a single Mo adatom on Cu(111) with Mg in a quarter of its top layer by transition-state theory on r²SCAN+rVV10 (remark: not checked against measurements; the added element's arrangement is assumed) => adatom hop rate per path along the easy diffusion direction at 25 °C 110 s⁻¹, adatom hop rate per path along the easy diffusion direction at 100 °C 14000 s⁻¹, adatom hop rate per path along the easy diffusion direction at 250 °C 3.4e+06 s⁻¹, adatom hop rate per path along the easy diffusion direction at 400 °C 7.1e+07 s⁻¹
single adatom of Ru on Mo(110) with one quarter of its top-layer sites taken by Au by transition-state theory on PBEsol with r²SCAN+rVV10's prefactor (remark: not checked against measurements; the added element's arrangement is assumed) => adatom hop rate per path along the easy diffusion direction at 25 °C 7.1e-13 s⁻¹, adatom hop rate per path along the easy diffusion direction at 100 °C 5.9e-08 s⁻¹, adatom hop rate per path along the easy diffusion direction at 250 °C 0.024 s⁻¹, adatom hop rate per path along the easy diffusion direction at 400 °C 30 s⁻¹